First-principles data

[r2SCAN+rVV10] HfSiO4 (101)/Nb (110) (remark: this method missed its lab check): static permittivity of the film along the normal = 11.6
[r2SCAN+rVV10] BaZrO3 (110)/Ni (110) (remark: it rests on a soft mode; this method missed its lab check): static permittivity of the film along the normal = 48.7
[r2SCAN+rVV10] Fm-3m SrF2(111) on P63/mmc Co(0001) (remark: this method missed its lab check): static permittivity of the film along the normal = 6.39
[r2SCAN+rVV10] Fd-3m La2Hf2O7(110) on Fm-3m Au(111) (remark: this method missed its lab check): static permittivity of the film along the normal = 25.1
[r2SCAN+rVV10] ferroelectric orthorhombic HfO2 (100)/Mo (100) (remark: this method missed its lab check): static permittivity of the film along the normal = 18.5
[r2SCAN+rVV10] CaZrO3 (010)/CoSi2 (110) (remark: it rests on a soft mode; this method missed its lab check): static permittivity of the film along the normal = 47.3
[r2SCAN+rVV10] CaF2 (110)/RuO2 (100) (remark: this method missed its lab check): static permittivity of the film along the normal = 7.00
[r2SCAN+rVV10] Ca(OH)2 (0001)/monolayer WS2 (remark: this method missed its lab check): static permittivity of the film along the normal = 4.32
[r2SCAN+rVV10] ferroelectric orthorhombic HfO2 (110)/Fe (110) (remark: this method missed its lab check): static permittivity of the film along the normal = 20.9
[r2SCAN+rVV10] monoclinic HfZrO4 (10-2)/monolayer WSe2 (remark: this method missed its lab check): static permittivity of the film along the normal = 20.8
[r2SCAN+rVV10] SrF2 (110)/monolayer MoSe2 (remark: this method missed its lab check): static permittivity of the film along the normal = 6.40
[r2SCAN+rVV10] LiTaO3 (11-20)/TiN (100) (remark: it rests on a soft mode; this method missed its lab check): static permittivity of the film along the normal = 52.5
[r2SCAN+rVV10] β-Si3N4 on Si(111) (remark: not checked against measurements): static permittivity of the film along the normal = 7.70
[r2SCAN+rVV10] BaF2 (111)/Mo (111) (remark: this method missed its lab check): static permittivity of the film along the normal = 7.39
[r2SCAN+rVV10] trigonal La2O3 (0001)/Ta (111) (remark: this method missed its lab check): static permittivity of the film along the normal = 25.1
[r2SCAN+rVV10] MgAl2O4 (100)/Pt (100) (remark: this method missed its lab check): static permittivity of the film along the normal = 7.96